DFT results

| Crystal | Space group | Theory | Result |
|---|---|---|---|
| KAg2YF6 | R3 | HSE | calculated direct band gap 4.28 eV; calculated fundamental gap including spin–orbit effects 4.14 eV; calculated E_g^dir (with SOC) 4.16 eV |
| NaLiMoBr6 | P-31c | HSE | calculated direct band gap 1.20 eV |